[r²SCAN+rVV10] freestanding (011)-oriented HfO2 thin film 8 cation layers thick, cut from the ferroelectric orthorhombic Pca2_1 phase, polar axis c, 1 × (O²⁻ onto the positive side, O²⁻ off the negative side) per 37 Å² cell (remark: not checked against measurements; includes the effect of the field from its faces' net charge; the bare film is only metastable; it may have no barrier to the lower form; only metastable): total-energy difference from the pristine slab per charge pair introduced at the surfaces (negative = stabilizing) = 0.005 eV
[LDA on r²SCAN+rVV10 geometries] freestanding (001)-oriented Hf0.5Zr0.5O2 thin film 3 cation layers thick, cut from the ferroelectric orthorhombic Pca2_1 phase, polar c axis, layer-by-layer Hf/Zr ordering, coverage of 2 H2O on each face with 1 H⁺ relocated from the positive to the negative face, both per 26 Å² (remark: not checked against measurements; the bare film is only metastable): energy change per cell on H2O uptake, relative to the bare film (negative if favourable) = -10.020 eV